When HBr/anatase-TiO2(101) (coverage 5.2 nm⁻², clean starting surface) (1.16 nm² cell) is calculated with r²SCAN+rVV10, the Q_Bader (mean, before modification) of surface Ti that ends up bonded to 1 added Br is 2.30 e, the post-modification mean Bader charge of surface Ti bound to 1 added Br is 2.30 e, the mean interatomic distance, prior to modification, along the Ti–O back bonds that stay intact, for surface Ti binding 1 added Br is 1.912 Å and the mean Ti–O back-bond length after modification, intact back bonds of surface Ti bonded to 1 added Br is 1.961 Å.
When a rearranged configuration of a-Si3N4 with surface NH2 and NH after F-for-NH2 substitution at 2.6 nm⁻² (1.16 nm² cell) is calculated with r²SCAN+rVV10 (remark: one patch of a glass that a learned potential made), the Q_Bader (mean, before modification) of surface Si that ends up bonded to 1 added F is 3.19 e, the post-modification mean Bader charge of surface Si bound to 1 added F is 3.24 e, the mean interatomic distance, prior to modification, along the Si–N back bonds that stay intact, for surface Si binding 1 added F is 1.768 Å and the mean Si–N back-bond length after modification, intact back bonds of surface Si bonded to 1 added F is 1.751 Å.
We ran r²SCAN+rVV10 on TiN(100), initially unterminated, after 8.4 N/nm² were exchanged for 3 F each (0.71 nm² cell) (remark: a rebuilt layer, which a real surface needn't reach) and found that its mean q_Bader(Ti) before modification, lifted surface Ti bonded to 5 added F atoms is 1.84 e and its final mean Bader charge on lifted surface Ti with 5 bonds to added F is 2.06 e.
We ran r²SCAN+rVV10 on initially bare monoclinic HfO2(-111), after adsorbing 10.7 HBr per nm² (1.31 nm² cell) (remark: a rebuilt layer, which a real surface needn't reach) and found that its Q_Bader (mean, before modification) of surface Hf that ends up bonded to 1 added Br is 2.69 e, its post-modification mean Bader charge of surface Hf bound to 1 added Br is 2.67 e, its mean interatomic distance, prior to modification, along the Hf–O back bonds that stay intact, for surface Hf binding 1 added Br is 2.153 Å and its mean Hf–O back-bond length after modification, intact back bonds of surface Hf bonded to 1 added Br is 2.125 Å.
When the silicon (111) surface, fully hydrogen-terminated with one H per top Si atom, after adsorbing 2.6 HCl per nm² (1.15 nm² cell) is calculated with r²SCAN+rVV10 (remark: a rebuilt layer, which a real surface needn't reach), the Q_Bader (mean, before modification) of surface Si that ends up bonded to 1 added H is -0.01 e, the post-modification mean Bader charge of surface Si bound to 1 added H is 0.65 e, the initial mean bond distance to back-bonded Si neighbors, intact bonds, for surface Si that takes up 1 added H is 2.351 Å and the average backbond length to Si after the modification for surface Si bound to 1 of the added H (intact backbonds only) is 2.338 Å.
We ran r²SCAN+rVV10 on initially bare MgO(100), after adsorbing 8.5 HF per nm² (1.41 nm² cell) (remark: a rebuilt layer, which a real surface needn't reach) and found that its mean q_Bader(O) before modification, lifted surface O bonded to 2 added H atoms is -1.74 e, its final mean Bader charge on lifted surface O with 2 bonds to added H is -1.25 e, its average length of the intact O–Mg back bonds before surface modification (lifted surface O bonded to 2 added H) is 2.098 Å and its O–Mg bond length following modification, averaged over the intact back bonds of raised surface O bonded to 2 added H is 2.113 Å.
We ran r²SCAN+rVV10 on hydroxylated wurtzite ZnO(0001) carrying 5.6 μ-OH per nm², after 1.8 HCl per nm² were adsorbed (1.08 nm² cell) (remark: a rebuilt layer, which a real surface needn't reach; the polar slab has an unscreened field) and found that its Q_Bader (mean, before modification) of surface O that ends up bonded to 1 added H is -1.25 e, its post-modification mean Bader charge of surface O bound to 1 added H is -1.25 e, its mean interatomic distance, prior to modification, along the O–Zn back bonds that stay intact, for surface O binding 1 added H is 2.143 Å and its mean O–Zn back-bond length after modification, intact back bonds of surface O bonded to 1 added H is 2.036 Å.
We ran r²SCAN+rVV10 on α-quartz SiO2(0001) after exchange of 1.4 O/nm² for Cl at a Cl:O ratio of 2:1, starting from the bare siloxane termination (1.44 nm² cell) (remark: a rebuilt layer, which a real surface needn't reach) and found that its Q_Bader (mean, before modification) of surface Si that ends up bonded to 1 added Cl is 3.35 e, its post-modification mean Bader charge of surface Si bound to 1 added Cl is 3.31 e, its mean interatomic distance, prior to modification, along the Si–O back bonds that stay intact, for surface Si binding 1 added Cl is 1.609 Å and its mean Si–O back-bond length after modification, intact back bonds of surface Si bonded to 1 added Cl is 1.603 Å.
We ran r²SCAN+rVV10 on initially unpassivated NiAl(110) with bromine adsorbed to an areal density of 1.1 atoms/nm² (0.92 nm² cell) and found that its Q_Bader (mean, before modification) of surface Ni that ends up bonded to 1 added Br is -1.81 e, its post-modification mean Bader charge of surface Ni bound to 1 added Br is -1.46 e, its mean interatomic distance, prior to modification, along the Ni–Al back bonds that stay intact, for surface Ni binding 1 added Br is 2.448 Å and its mean Ni–Al back-bond length after modification, intact back bonds of surface Ni bonded to 1 added Br is 2.486 Å.
We ran r²SCAN+rVV10 on an otherwise bare amorphous InGaZnO4 slab carrying 7.7 adsorbed HF per nm² (1.16 nm² cell) (remark: a rebuilt layer, which a real surface needn't reach; one patch of a glass that a learned potential made) and found that its Q_Bader (mean, before modification) of surface In that ends up bonded to 1 added F is 1.94 e, its post-modification mean Bader charge of surface In bound to 1 added F is 2.03 e, its mean interatomic distance, prior to modification, along the In–O back bonds that stay intact, for surface In binding 1 added F is 2.156 Å and its mean In–O back-bond length after modification, intact back bonds of surface In bonded to 1 added F is 2.187 Å.
We ran r²SCAN+rVV10 on F-covered Al(111) at a coverage of 7.3 F atoms/nm², starting from the clean surface (0.83 nm² cell) (remark: a rebuilt layer, which a real surface needn't reach) and found that its mean q_Bader(Al) before modification, lifted surface Al bonded to 3 added F atoms is 0.01 e, its final mean Bader charge on lifted surface Al with 3 bonds to added F is 1.42 e, its initial (pre-modification) average length of the surviving Al–Al back bonds of a lifted surface Al that gains 3 F from the added atoms is 2.820 Å and its bond length d_avg after modification (unbroken backbonds to Al neighbors, lifted surface Al coordinated to 3 added F) is 2.580 Å.
When a-Al2O3 with surface OH (rearranged structure) after OH → Cl exchange at 5.4 sites/nm² (1.11 nm² cell) is calculated with r²SCAN+rVV10 (remark: a rebuilt layer, which a real surface needn't reach; one patch of a glass that a learned potential made), the Q_Bader (mean, before modification) of surface Al that ends up bonded to 1 added Cl is 2.58 e, the post-modification mean Bader charge of surface Al bound to 1 added Cl is 2.56 e, the mean interatomic distance, prior to modification, along the Al–O back bonds that stay intact, for surface Al binding 1 added Cl is 1.831 Å and the mean Al–O back-bond length after modification, intact back bonds of surface Al bonded to 1 added Cl is 1.818 Å.
When monolayer MoS2 with 5.7 H per nm² adsorbed (1.40 nm² cell) is calculated with r²SCAN+rVV10 (remark: this coverage is unstable against its neighbours, or a lower structure was missed), the Q_Bader (mean, before modification) of surface S that ends up bonded to 1 added H is -0.66 e, the post-modification mean Bader charge of surface S bound to 1 added H is -0.38 e, the mean interatomic distance, prior to modification, along the S–Mo back bonds that stay intact, for surface S binding 1 added H is 2.403 Å and the mean S–Mo back-bond length after modification, intact back bonds of surface S bonded to 1 added H is 2.616 Å.
We ran r²SCAN+rVV10 on HBr-adsorbed β-Ga2O3(010) (rearranged, initially clean, 10.2 molecules/nm²) (1.37 nm² cell) (remark: a rebuilt layer, which a real surface needn't reach) and found that its Q_Bader (mean, before modification) of surface Ga that ends up bonded to 1 added Br is 1.95 e, its post-modification mean Bader charge of surface Ga bound to 1 added Br is 1.90 e, its mean interatomic distance, prior to modification, along the Ga–O back bonds that stay intact, for surface Ga binding 1 added Br is 1.961 Å and its mean Ga–O back-bond length after modification, intact back bonds of surface Ga bonded to 1 added Br is 1.962 Å.
When HF-exposed hydroxylated m-ZrO2(-111) (starting surface 4.5 bridging OH/nm², HF uptake 1.5 per nm²) (1.33 nm² cell) is calculated with r²SCAN+rVV10 (remark: a rebuilt layer, which a real surface needn't reach), the Q_Bader (mean, before modification) of surface O that ends up bonded to 1 added H is -1.26 e, the post-modification mean Bader charge of surface O bound to 1 added H is -1.23 e, the mean interatomic distance, prior to modification, along the O–Zr back bonds that stay intact, for surface O binding 1 added H is 2.366 Å and the mean O–Zr back-bond length after modification, intact back bonds of surface O bonded to 1 added H is 2.308 Å.
When Br-covered Ru(0001) at a coverage of 5.3 Br atoms/nm², starting from the clean surface (0.76 nm² cell) is calculated with r²SCAN+rVV10, the Q_Bader (mean, before modification) of surface Ru that ends up bonded to 1 added Br is -0.06 e, the post-modification mean Bader charge of surface Ru bound to 1 added Br is 0.08 e, the initial mean bond distance to back-bonded Ru neighbors, intact bonds, for surface Ru that takes up 1 added Br is 2.656 Å and the average backbond length to Ru after the modification for surface Ru bound to 1 of the added Br (intact backbonds only) is 2.653 Å.
When initially unpassivated RuAl(110) with nitrogen adsorbed to an areal density of 16.0 atoms/nm² (1.00 nm² cell) is calculated with r²SCAN+rVV10 (remark: a rebuilt layer, which a real surface needn't reach; r2SCAN+rVV10's magnetism here may be an artefact), the Q_Bader (mean, before modification) of surface Al that ends up bonded to 1 added N is 2.16 e, the post-modification mean Bader charge of surface Al bound to 1 added N is 2.22 e, the mean interatomic distance, prior to modification, along the Al–Ru back bonds that stay intact, for surface Al binding 1 added N is 2.573 Å and the mean Al–Ru back-bond length after modification, intact back bonds of surface Al bonded to 1 added N is 2.656 Å.
When initially bare Rh(111), after adsorbing 4.0 H per nm² (0.75 nm² cell) is calculated with r²SCAN+rVV10 (remark: r2SCAN+rVV10's magnetism here may be an artefact), the Q_Bader (mean, before modification) of surface Rh that ends up bonded to 1 added H is -0.05 e, the post-modification mean Bader charge of surface Rh bound to 1 added H is 0.01 e, the initial mean bond distance to back-bonded Rh neighbors, intact bonds, for surface Rh that takes up 1 added H is 2.668 Å and the average backbond length to Rh after the modification for surface Rh bound to 1 of the added H (intact backbonds only) is 2.673 Å.
When I-covered Cu(110) at a coverage of 11.2 I atoms/nm², starting from the clean surface (0.72 nm² cell) is calculated with r²SCAN+rVV10 (remark: a rebuilt layer, which a real surface needn't reach), the Q_Bader (mean, before modification) of surface Cu that ends up bonded to 1 added I is -0.01 e, the post-modification mean Bader charge of surface Cu bound to 1 added I is 0.08 e, the initial mean bond distance to back-bonded Cu neighbors, intact bonds, for surface Cu that takes up 1 added I is 2.512 Å and the average backbond length to Cu after the modification for surface Cu bound to 1 of the added I (intact backbonds only) is 2.512 Å.
When Cl-passivated Si0.5Ge0.5(100)-2×1 (1 Cl/dimer atom) at an added O coverage of 6.5 atoms nm⁻² (1.23 nm² cell) is calculated with r²SCAN+rVV10 (remark: a rebuilt layer, which a real surface needn't reach; one random arrangement of the alloy), the mean q_Bader(Ge) before modification, lifted surface Ge bonded to 1 added O atoms is 0.26 e and the final mean Bader charge on lifted surface Ge with 1 bonds to added O is 1.26 e.
We ran r²SCAN+rVV10 on 4H-SiC(0001), with one H on each top Si atom, after adsorbing 24.4 O per nm² (0.98 nm² cell) (remark: a rebuilt layer, which a real surface needn't reach; on the hexagonally stacked one of this polytype's two terraces) and found that its mean q_Bader(Si) before modification, lifted surface Si bonded to 3 added O atoms is 2.87 e and its final mean Bader charge on lifted surface Si with 3 bonds to added O is 3.25 e.
We ran r²SCAN+rVV10 on initially unpassivated AlN(10-10) with hydrogen adsorbed to an areal density of 19.4 atoms/nm² (0.93 nm² cell) (remark: a rebuilt layer, which a real surface needn't reach) and found that its Q_Bader (mean, before modification) of surface Al that ends up bonded to 1 added H is 2.43 e, its post-modification mean Bader charge of surface Al bound to 1 added H is 2.45 e, its mean interatomic distance, prior to modification, along the Al–N back bonds that stay intact, for surface Al binding 1 added H is 1.810 Å and its mean Al–N back-bond length after modification, intact back bonds of surface Al bonded to 1 added H is 1.897 Å.
When hydroxylated rutile SnO2(110), with 4.7 terminal OH and 4.7 bridging OH per nm², after adsorbing 6.2 HCl per nm² (1.29 nm² cell) is calculated with r²SCAN+rVV10 (remark: sensitive to the slab's thickness), the Q_Bader (mean, before modification) of surface Sn that ends up bonded to 1 added Cl is 2.60 e, the post-modification mean Bader charge of surface Sn bound to 1 added Cl is 2.54 e, the mean interatomic distance, prior to modification, along the Sn–O back bonds that stay intact, for surface Sn binding 1 added Cl is 2.078 Å and the mean Sn–O back-bond length after modification, intact back bonds of surface Sn bonded to 1 added Cl is 2.074 Å.
We ran r²SCAN+rVV10 on (111)-oriented bixbyite In2O3 fluorinated to 3.4 bridging F per nm² and then covered with 0.6 adsorbed HF per nm² (1.78 nm² cell) and found that its Q_Bader (mean, before modification) of surface In that ends up bonded to 1 added F is 1.90 e, its post-modification mean Bader charge of surface In bound to 1 added F is 1.95 e, its mean interatomic distance, prior to modification, along the In–O back bonds that stay intact, for surface In binding 1 added F is 2.159 Å and its mean In–O back-bond length after modification, intact back bonds of surface In bonded to 1 added F is 2.210 Å.